With DFT-PBEsol, we obtain for a 2D sheet of CuFeCl4 (+1% in-plane biaxial strain) a total magnetic moment per atom of 0.83 μ_B/atom.
Calculations on TiO2 in Fd-3m (under 1.5 GPa pressure) with DFT-PBE (remark: doubtful) yield a reciprocal of the direction-averaged inverse hole effective mass of 1.311 mₑ. When TiO2 (anatase, I41/amd) at ambient pressure is measured, the hole mass is 0.8 m_e (298 K).
Calculations on ordered Ga0.875Al0.125P0.25As0.75 in R3 with PET-OMat-S+D3(BJ) (machine-learned potential) yield a ΔHf of -0.22 eV/atom.
Calculations on Bi4NO4Br in C2/m with DFT-PBEsol yield a shortest O–neighbor distance in the first coordination shell of 2.183 Å and a distance from O to its farthest first-shell neighbor of 2.467 Å.